Computed values

formula & space group & method & intrinsic Seebeck coefficient at 900 K [uV/K] \\
\hline
ordered Cd$_{0.5}$Zn$_{0.5}$Se$_{0.5}$S$_{0.5}$ & R3m, no. 160 & HSE06 with spin–orbit coupling & -567 \\